Simulation summary

compound, system, functional, remark, tr(ε∞)/3
"tetragonal (P42/nmc) ZrO2 with Ca on 3.12% of the cation sites, compensating vacancies on 1.56% of the O sites and uncompensated vacancies on 3.12% of the O sites", "stress-free, one quasi-random Zr31CaO61 cell", DFT (PBEsol), not checked against measurements, 6.10
t-phase Hf₀.₅Zr₀.₅O₂ (P42/nmc) with 3.12% Mg (cation-site basis) and 1.56% compensating O vacancies (O-site basis), "coherent with the (111) plane of the polar phase at -3% biaxial strain, in its own most stable orientation, one SQS supercell (Zr₁₆Hf₁₅MgO₆₃)", DFT-LDA, "not checked against measurements; the tetragonal cell is distorted, and is tetragonal only on average", 5.22
"aluminum and tantalum co-doped tetragonal-phase ZrO₂ (P42/nmc), at 6.25% and 6.25% of cation sites, respectively", "coherent with the (001) plane of the polar phase at 0% biaxial strain, in its own most stable orientation, one SQS supercell (Zr₂₈Al₂Ta₂O₆₄)", r2SCAN+rVV10, "not checked against measurements; the tetragonal cell is distorted, and is tetragonal only on average", 4.98
polar Pca2₁ phase of Hf₀.₅Zr₀.₅O₂ doped with N on 6.25% of anion sites and compensated by vacancies on 3.12% of O sites, "fully relaxed, single Hf₁₆Zr₁₆O₅₈N₄ SQS", r2SCAN+rVV10, not checked against measurements, 5.09
tetragonal P42/nmc Hf₀.₅Zr₀.₅O₂ with N occupying 3.12% of anion sites and compensating V_O on 1.56% of O sites, "fully relaxed, single Hf₁₆Zr₁₆O₆₁N₂ SQS", r2SCAN meta-GGA, not checked against measurements, 4.99
polar Pca2₁ HfO₂ containing Co on 9.38% of cation sites together with compensating O-site vacancies on 4.69% of O sites, "fully relaxed, single Hf₂₉Co₃O₆₁ SQS", HSE06 hybrid DFT, not checked against measurements, 4.34
t-phase ZrO₂ (P42/nmc) with 6.25% Al (cation-site basis) and 1.56% compensating O vacancies (O-site basis), "coherent with the (001) plane of the polar phase at 0% biaxial strain, in its own most stable orientation, one SQS supercell (Zr₃₀Al₂O₆₃)", r2SCAN meta-GGA, "not checked against measurements; the tetragonal cell is distorted, and is tetragonal only on average", 4.90
"Gd,Ge-codoped t-ZrO₂ (P42/nmc) with 6.25% Gd and 3.12% Ge on the cation sublattice and 1.56% of O sites vacant for charge compensation", "fully relaxed, single Zr₂₉Gd₂GeO₆₃ SQS", DFT-LDA, not checked against measurements, 5.47
"tetragonal ZrO₂:Ce (P42/nmc, Ce at 12.5% of cations)", "coherent with the (001) plane of the polar phase at -2% biaxial strain, in its own most stable orientation, one SQS supercell (Zr₂₈Ce₄O₆₄)", DFT (PBEsol), not checked against measurements, 5.91
P21/c ZrO₂ co-doped with 3.12% La on the cation sublattice and 1.56% F on the anion sublattice, "fully relaxed, single Zr₃₁LaO₆₃F SQS", HSE06 hybrid DFT, not checked against measurements, 4.47
t-phase Hf₀.₅Zr₀.₅O₂ (P42/nmc) with 6.25% Sb (cation-site basis) and 1.56% compensating O vacancies (O-site basis), "fully relaxed, single Hf₁₅Zr₁₅Sb₂O₆₃ SQS", r2SCAN meta-GGA, "not checked against measurements; the tetragonal cell is distorted, and is tetragonal only on average", 4.97
tetragonal (P42/nmc) HfO2 with Sc on 6.25% of the cation sites and Ta on 6.25% of the cation sites, "stress-free, one quasi-random Hf28Sc2Ta2O64 cell", DFT-LDA, "not checked against measurements; the cell is held, and may deform if free", 5.27
polar orthorhombic ZrO₂ (space group Pca2_1) with 3.12% of the cations replaced by Sr and 3.12% by W, "fully relaxed, single Zr₃₀SrWO₆₄ SQS", r2SCAN+rVV10, not checked against measurements, 5.08
tetragonal (P42/nmc) Hf0.5Zr0.5O2 with Y on 6.25% of the cation sites and compensating vacancies on 1.56% of the O sites, "clamped to the polar phase's (001) plane at +2% biaxial strain, in its own lowest orientation, one quasi-random Hf15Zr15Y2O63 cell", r2SCAN meta-GGA, "not checked against measurements; the tetragonal cell is distorted, and is tetragonal only on average", 4.56
P21/c monoclinic phase of HfO₂ with La dopants at 12.5% of cation sites and charge-neutralizing O vacancies at 3.12% of sites, "fully relaxed, single Hf₂₈La₄O₆₂ SQS", DFT-LDA, not checked against measurements, 4.92
"HfO₂:La,Ce (P21/c monoclinic), La on 12.5% and Ce on 6.25% of cation sites, compensating vacancies on 3.12% of O sites", "fully relaxed, single Hf₂₆La₄Ce₂O₆₂ SQS", DFT-LDA, not checked against measurements, 5.12
t-phase HfO₂ (P42/nmc) with 12.5% Nd (cation-site basis) and 3.12% compensating O vacancies (O-site basis), "fully relaxed, single Hf₂₈Nd₄O₆₂ SQS", DFT (PBEsol), "not checked against measurements; the tetragonal cell is distorted, and is tetragonal only on average; the cell is held, and may deform if free", 5.09
polar Pca2₁ HfO₂ containing Al on 6.25% of cation sites together with compensating O-site vacancies on 1.56% of O sites, "fully relaxed, single Hf₃₀Al₂O₆₃ SQS", r2SCAN meta-GGA, not checked against measurements, 4.60
"tetragonal Hf₀.₅Zr₀.₅O₂:Sn (P42/nmc, Sn at 6.25% of cations)", "coherent with the (111) plane of the polar phase at 0% biaxial strain, in its own most stable orientation, one SQS supercell (Hf₁₅Zr₁₅Sn₂O₆₄)", r2SCAN+rVV10, not checked against measurements, 4.89
t-phase Hf₀.₅Zr₀.₅O₂ (P42/nmc) with 6.25% Be (cation-site basis) and 3.12% compensating O vacancies (O-site basis), "fully relaxed, single Hf₁₅Zr₁₅Be₂O₆₂ SQS", r2SCAN+rVV10, not checked against measurements, 4.77
"gadolinium and niobium co-doped tetragonal-phase ZrO₂ (P42/nmc), at 3.12% and 3.12% of cation sites, respectively", "fully relaxed, single Zr₃₀GdNbO₆₄ SQS", r2SCAN+rVV10, not checked against measurements, 5.11
t-phase Hf₀.₅Zr₀.₅O₂ (P42/nmc) with 3.12% Zn (cation-site basis) and 1.56% compensating O vacancies (O-site basis), "coherent with the (001) plane of the polar phase at -2% biaxial strain, in its own most stable orientation, one SQS supercell (Zr₁₆Hf₁₅ZnO₆₃)", r2SCAN+rVV10, not checked against measurements, 4.89
"polar orthorhombic (Pca2_1) HfO₂, Mo on 12.5% of cation sites, compensating cation vacancies on 6.25% of cation sites", "fully relaxed, single Hf₂₆Mo₄O₆₄ SQS", r2SCAN+rVV10, not checked against measurements, 4.99
"Zr-doped polar orthorhombic (Pca2_1) HfO₂ with Zr on 25% of cation sites, the dopants filling adjacent cation planes normal to the polar phase's c axis in turn", "Hf₂₄Zr₈O₆₄ supercell, cell shape and volume relaxed to zero stress", r2SCAN meta-GGA, not checked against measurements, 4.79